DFT results

Na$_{4}$Ti$_{5}$O$_{12}$ (C2/m, monoclinic) by r²SCAN → elastic constant (C11) 161 GPa, elastic constant (C12) 60.1 GPa, elastic constant (C13) 49.4 GPa, elastic constant (C22) 323 GPa, elastic constant (C23) 37.3 GPa, elastic constant (C33) 118 GPa
Tl$_{2}$B$_{2}$Se$_{7}$ (C2/c, monoclinic) by r2SCAN+rVV10 → elastic constant (C44) 12.6 GPa, elastic constant (C55) 19.3 GPa, elastic constant (C66) 4.6 GPa, elastic constant (C15) 16.7 GPa, elastic constant (C25) 0.9 GPa, elastic constant (C35) 8.4 GPa
Nb$_{4}$CTe$_{5}$ (C2/m, monoclinic) by r²SCAN → elastic constant (C11) 62.4 GPa, elastic constant (C12) 6.2 GPa, elastic constant (C13) 25.6 GPa, elastic constant (C22) 126 GPa, elastic constant (C23) 45.9 GPa, elastic constant (C33) 124 GPa
Ba2LaInTe4 (P2/m) by r2SCAN+rVV10 → elastic constant (C44) 28.5 GPa, elastic constant (C55) 29.2 GPa, elastic constant (C66) 18.8 GPa, elastic constant (C15) -15.3 GPa, elastic constant (C25) 12.7 GPa, elastic constant (C35) -1.0 GPa
LaAu$_{4}$In$_{3}$ (R$\bar{3}$m, rhombohedral) by r²SCAN → elastic constant (C11) 140 GPa, elastic constant (C12) 78.9 GPa, elastic constant (C13) 69.1 GPa, elastic constant (C33) 64.2 GPa, elastic constant (C44) 18.9 GPa, elastic constant (C14) -15.7 GPa
SrGe$_{2}$F$_{6}$ (C2/c, monoclinic) by r²SCAN → elastic constant (C46) -1.6 GPa
Rb$_{2}$Cu(H$_{2}$P$_{2}$O$_{7}$)$_{2}$·2H$_{2}$O (P$\bar{1}$, triclinic) by r²SCAN → elastic constant (C45) -0.4 GPa, elastic constant (C46) 0.7 GPa, elastic constant (C56) 0.7 GPa
FeTi$_{4}$Te$_{8}$ (C2/m, monoclinic) by r2SCAN+rVV10 → elastic constant (C11) 64.7 GPa, elastic constant (C12) 32.8 GPa, elastic constant (C13) 32.0 GPa, elastic constant (C22) 88.9 GPa, elastic constant (C23) 19.9 GPa, elastic constant (C33) 92.1 GPa
Rb$_{4}$B$_{9}$S$_{9}$ (P$\bar{1}$, triclinic) by r²SCAN → elastic constant (C11) 27.9 GPa, elastic constant (C12) 13.1 GPa, elastic constant (C13) 10.3 GPa, elastic constant (C22) 26.6 GPa, elastic constant (C23) 10.0 GPa, elastic constant (C33) 22.4 GPa
BaSn(AsO$_{4}$)$_{2}$ (C2/m, monoclinic) by r²SCAN → elastic constant (C46) -11.9 GPa
La$_{2}$CuAu (Pmn2$_{1}$, orthorhombic) by r²SCAN → elastic constant (C11) 89.5 GPa, elastic constant (C12) 45.7 GPa, elastic constant (C13) 49.4 GPa, elastic constant (C22) 80.6 GPa, elastic constant (C23) 56.9 GPa, elastic constant (C33) 90.6 GPa
CaNi5 (P6/mmm) by r²SCAN → elastic constant (C11) 213 GPa, elastic constant (C12) 87.6 GPa, elastic constant (C13) 93.2 GPa, elastic constant (C33) 294 GPa, elastic constant (C44) 74.7 GPa
Ag$_{6}$F$_{5}$ (C2/m, monoclinic) by r²SCAN → elastic constant (C46) 2.3 GPa
MoMnSi (P$\bar{6}$2m, hexagonal) by r²SCAN → elastic constant (C11) 326 GPa, elastic constant (C12) 100 GPa, elastic constant (C13) 136 GPa, elastic constant (C33) 269 GPa, elastic constant (C44) 141 GPa
SrBON (P2$_{1}$/c, monoclinic) by r²SCAN → elastic constant (C11) 147 GPa, elastic constant (C12) 64.6 GPa, elastic constant (C13) 74.0 GPa, elastic constant (C22) 214 GPa, elastic constant (C23) 45.9 GPa, elastic constant (C33) 106 GPa
NiPtF6 (P-31c) by r2SCAN+U → elastic constant (C11) 93.0 GPa, elastic constant (C12) 40.0 GPa, elastic constant (C13) 53.8 GPa, elastic constant (C33) 115 GPa, elastic constant (C44) 51.4 GPa, elastic constant (C15) 1.2 GPa
CuNb$_{2}$Se$_{4}$S$_{2}$ (C2/m, monoclinic) by r2SCAN+rVV10 → elastic constant (C46) -2.1 GPa
Tb$_{3}$Cu$_{4}$Si$_{4}$ (Immm, orthorhombic) by r²SCAN → elastic constant (C44) 69.0 GPa, elastic constant (C55) 83.1 GPa, elastic constant (C66) 99.4 GPa
SrInAl (C2/m, monoclinic) by r²SCAN → elastic constant (C46) 2.7 GPa
Sc$_{2}$AgIn (Fm$\bar{3}$m, cubic) by r²SCAN → elastic constant (C11) 113 GPa, elastic constant (C12) 65.5 GPa, elastic constant (C44) 56.3 GPa
Zr$_{2}$Se$_{3}$ (C2/c, monoclinic) by r²SCAN → elastic constant (C44) 68.6 GPa, elastic constant (C55) 62.7 GPa, elastic constant (C66) 50.1 GPa, elastic constant (C15) -21.4 GPa, elastic constant (C25) 26.5 GPa, elastic constant (C35) -0.1 GPa
CaMgPtIn (Cmc21) by r²SCAN → elastic constant (C44) 30.1 GPa, elastic constant (C55) 53.7 GPa, elastic constant (C66) 33.9 GPa
SrLaGa2 (Amm2) by r²SCAN → elastic constant (C44) 21.0 GPa, elastic constant (C55) 25.3 GPa, elastic constant (C66) 41.5 GPa
LaBi$_{3}$Te$_{6}$ (P2$_{1}$/m, monoclinic) by r2SCAN+rVV10 → elastic constant (C44) 10.4 GPa, elastic constant (C55) 7.7 GPa, elastic constant (C66) 20.8 GPa, elastic constant (C15) 1.5 GPa, elastic constant (C25) 4.2 GPa, elastic constant (C35) -0.1 GPa